Computed values

[r²SCAN+rVV10] β-Si3N4(0001) with 6.0 NH2 and 6.0 NH per nm², reaction N-H* + Si(NCO)4 → N-Si(NCO)3* + HNCO (first ligand exchange), 1.50 nm² cell: newly formed Si–N bond distance in the final state = 1.67 Å
[r²SCAN+rVV10 on rescaled rev-vdW-DF2 geometries] I-substituted Ti5Si3(0001) (one Si replaced in the terminating Si/Ti plane), relaxed I position: off-site (remark: the same calculation in rev-vdW-DF2 missed its lab check on pure metals; the slab may have a lower magnetic state; reference state: run without spin, though it may be magnetic): segregation energy relative to the equivalent site 5.1 Å below the surface (negative if this site is favored) = -3.67 eV
[r²SCAN] a-In–Ga–Zn–O with cation ratio In:Ga:Zn = 2:1:3, Zn atom (bonded to 4 O; 3.81 Å from the defect) at an O vacancy (charge 0; the missing O was bonded to 2 In, 1 Ga and 1 Zn; nearest metals In at 2.3 Å, In at 2.4 Å, Zn at 2.5 Å, Ga at 3.0 Å and Zn at 3.2 Å) (remark: such values missed their lab check; a learned potential made the glass; the sign means little, as η is near 1): ⁶⁷Zn quadrupolar coupling constant C_Q = -19.4 MHz, electric-field-gradient (EFG) asymmetry η = 0.99
[PBE0-D3(BJ)//ωB97X-D3(BJ)] the gas-phase dissociative electron attachment e⁻ + VCl3(OSiMe3) → VCl2(OSiMe3) + Cl⁻ (remark: not checked against measurements): reaction threshold energy from thermochemistry at 0 K = -0.37 eV
[r²SCAN+rVV10] a 2-atom Mn cluster on TiN(111), with a full layer of O in the places of the next N, lowest heaped or upright form (remark: an idealized termination): shortest Mn-Mn bond length in the cluster = 2.60 Å, closest contact with a surface O atom = 2.05 Å, Bader charge transfer from the cluster to the support (positive when the cluster loses electrons) = 1.33 e, Σm_Hirshfeld over the cluster atoms (spin only) = 0.2 μB, adhesion energy relative to the free cluster frozen in its supported geometry (positive = bound) = 3.37 eV
[HSE06] Ga vacancy near the interface of Si3N4 on the polar faces of Al0.25Ga0.75N, d = 3.9 Å from interface 2 into Al0.25Ga0.75N, (000-1) N-face of Al0.25Ga0.75N abutting Si3N4, NN: 4 N (remark: one site in one model; this method missed its lab check): isotropic part of the 14N hyperfine tensor at the atom with the largest spin, charge state -1 = 17.9 MHz
[binary-encounter-Bethe (BEB) theory on G0W0 levels//ωB97X-D3(BJ)] gaseous CuCp(CO), name: carbonyl(cyclopentadienyl)copper (remark: not checked against measurements): Maxwellian EII rate coefficient at kT_e = 2 eV = 7.6e-16 m³/s, Maxwellian EII rate coefficient at kT_e = 3 eV = 4.7e-15 m³/s, Maxwellian EII rate coefficient at kT_e = 5 eV = 2.6e-14 m³/s, Maxwellian EII rate coefficient at kT_e = 10 eV = 1.2e-13 m³/s
[r²SCAN+rVV10] pristine CoSi2(111) terminated by a complete Si–Co–Si triple layer, surface Co atom (bonded to 7 Si, and to Si of the adsorbate; 0.6 Å below the adsorbate-free surface's top heavy atom) beside reacted SiI4 (split into I2Si (on Co and Si) and 2 × I (on Co and Si)), adsorbed at a surface density of 0.91 × 10¹⁴ per cm² (remark: other products may be lower): minimum Co–Si bond length = 2.22 Å, longest Co–Si bond = 2.38 Å, cobalt–silicon bond distance to the adsorbate = 2.19 Å
[binary-encounter-Bethe (BEB) theory on G0W0 levels//ωB97X-D3(BJ)] gaseous Hf(OtBu)3, name: tris(tert-butoxo)hafnium (remark: not checked against measurements): electron-impact TICS at 50 eV = 43.3 Å², electron-impact TICS at 70 eV = 45.9 Å², electron-impact TICS at 100 eV = 44.7 Å², electron-impact TICS at 200 eV = 35.6 Å², electron-impact TICS at 500 eV = 20.9 Å², electron-impact TICS at 1000 eV = 12.7 Å²
[LDA] wurtzite Zn0.67Mg0.33O with Sc on 8.33% of the cation sites and compensating vacancies on 4.17% of the cation sites, stress-free, one quasi-random Zn26Mg16Sc4O48 cell (remark: not checked against measurements): cell parameter a = 3.265 Å, c-axis length = 4.935 Å
[r²SCAN on HSE06 geometries] tetragonal STO (No. 140), Al–vacancy defect pair (Al_Ti–V_O), charge +2, spin 1/2, on the O site with 4 Sr and 2 Ti at a mean 2.49 Å, about C1 symmetry, nucleus: O with 1 Al at 1.85 Å, 1 Ti at 2.28 Å and 4 Sr at 2.70 to 2.93 Å, with the most spin, mean of 2 alike (remark: some of the distortion may be the host's own): ¹⁷O C_Q = -6.70 MHz, Voronoi atomic spin population ρ = 0.444 electrons
[HSE06] sinoite (disilicon dinitride oxide), Al–B defect pair (Al_Si–B_Si), charge +1, spin 3/2, about C1 symmetry, nucleus: Al with 1 O at 1.67 Å and 3 N at 1.79 to 1.90 Å, part of the defect, 1.89 Å from the atom with the most spin (remark: the isotropic part lacks core polarization): a_iso(²⁷Al) = -17.1 MHz, ²⁷Al dipolar hyperfine coupling b (A_∥ = a_iso + 2b) = 0.29 MHz
[DD-PBE0 on HSE06 geometries] zinc-blende SiGe, Hg dopant on a Si site, an ordered alloy, charge 0, spin 1, about C3v symmetry, nucleus: Si with 4 Ge at 2.37 to 2.40 Å, 4.78 Å from the atom with the most spin, mean of 3 alike (remark: the ground state is unsure): Voronoi atomic spin population ρ = 0.017 electrons
[harmonic transition-state theory on optB88-vdW//rev-vdW-DF2] reaction Ni(CH2CHCH2)(Cp)* → Ni(CH2CHCH2)* + (Cp)* on Ni/Si-terminated NiSi(111) precovered with 1.9 (Cp) per nm², supercell area of 1.54 nm² (remark: the same calculation in rev-vdW-DF2 missed its lab check on clean surfaces' barriers; a lower path may have been missed; may be too fast, as any rise to the separated fragments isn't counted): log10(k_f/s⁻¹) at 200 °C = 7.1, log10(k_f/s⁻¹) at 300 °C = 8.4, log10(k_f/s⁻¹) at 400 °C = 9.3, log10 of the reactive sticking coefficient at 300 °C, neglecting site blocking by the layer = 0.0
[r²SCAN on HSE06 geometries] wurtzite gallium(III) nitride (No. 186), Al–Mn defect pair (Al_Ga–Mn_Ga), charge +1, spin 3/2, about C1 symmetry, nucleus: Ga with 4 N at 1.94 to 2.00 Å, 3.2 Å from the atom with the most spin (remark: the isotropic part lacks core polarization; in a test radical the isotropic part was over 25% off the all-electron value): Fermi contact term for ⁶⁹Ga = 29.5 MHz, ⁶⁹Ga anisotropic hyperfine parameter b (A∥ = a + 2b) = 1.59 MHz
[B3LYP-D4/C-PCM] the second intermediate in the aqueous cleavage of the Ge-S bond of Ge(OH)3-SGeH3 (a cluster model of sulfur-passivated germanium) by HF, 3 further explicit waters, etchant at 1 mol/L, associative path; at this point: adduct: Ge–S distance to the leaving group = 2.826 Å, length of the new Ge-F bond = 1.822 Å, entering group–reaction centre–leaving group bond angle = 175 deg
[RPBE] Cu diffusion along the (10-11)[1-210] symmetric tilt grain boundary in hcp Ru (remark: the same calculation in r2SCAN missed its lab check): diffusion barrier of the Cu_RuV_Ru pair along [1-210] = 1.72 eV, diffusion barrier of the Cu_RuV_Ru pair along [10-1-2] = 2.32 eV
[LAK on r²SCAN geometries] amorphous oxide of In and Ga in the atomic ratio 1:1, O atom (bonded to 2 In and 1 Ga at 1.80 to 2.16 Å), defect-free quenched configuration #5 (remark: such values missed their lab check; a learned potential made the glass): ¹⁷O quadrupole coupling constant (C_Q) = 4.86 MHz
[r²SCAN] cubic yttria, Ni dopant on an Y site, Y site in a shell of 6 O, mean radius 2.28 Å, charge states -1 and -2 with net moments of 2 μB and 1 μB respectively, the -2 state being metastable (remark: one vibration describes it poorly; such values missed their lab check): dimensionless Huang–Rhys coupling constant S for the defect relaxing in charge state -1 from its charge -2 geometry = 83, effective phonon frequency ħΩ for charge state -1 in the -1/-2 configuration coordinate diagram = 21 meV, effective phonon frequency ħΩ for charge state -2 in the -1/-2 configuration coordinate diagram = 19 meV
[B3LYP-D4/C-PCM] aqueous cleavage of the Si-Si bond of SiH(OSiH3)2-SiH3 (a cluster model of silicon's native oxide) by HF2⁻ with NH4⁺, 3 more waters included explicitly, 1 mol dm⁻³ etchant with its components already associated, proceeds associatively (remark: this method missed its lab check; B3LYP-D4 and ωB97M-V disagree, so the saddle may be misplaced): ΔG at 25 °C from the lower to the upper of the two points defining the ωB97M-V barrier = 103.7 kJ mol⁻¹
[HSE06] monoclinic HfO2 (P21/c), C on O's site next to La on Hf's site, on the O site with 4 Hf neighbours at a mean 2.20 Å, net spin 1 μB at charge 0 and 0 μB at charge -1: ΔQ (0/-1) = 2.84 amu^½ Å, maximum atomic displacement between charge states 0 and -1 = 0.14 Å
[rev-vdW-DF2] CH3OH(a) → CH3O(a) + H(a) on the Mo(110) surface with a preadsorbed chlorine density of 8.9 atoms/nm², supercell area of 1.12 nm² (remark: this method missed its lab check on clean surfaces' barriers; the layer rearranges into a higher form than its reference, and a lower one may exist): transition-state energy relative to the separately adsorbed products = 1.51 eV
[PBEsol on r²SCAN+rVV10 geometries] rock-salt CaO supercell with 2 of its 16 Ca atoms replaced by Ba, one quasi-random cell, stress-free, space group Fmmm, pseudocubic axes a ≤ b ≤ c (remark: this method missed its lab check): electronic contribution to the permittivity along a = 3.95, high-frequency relative permittivity ε_∞ in the b direction = 3.95, optical dielectric constant along the c axis = 3.95
[RPBE//rev-vdW-DF2] Langmuir–Hinshelwood step Rh(CH2CHCH2)3* + H* → Rh(CH2CHCH2)2* + CH3CHCH2* on the (211) surface of Rh precovered with 11.2 H per nm², supercell area of 1.78 nm² (remark: a lower path, on which other bonds change too, may exist; the barrier may be too low, as DFT didn't follow the whole path): E_TS − E_IS, with the reactants adsorbed separately as the initial state = 0.71 eV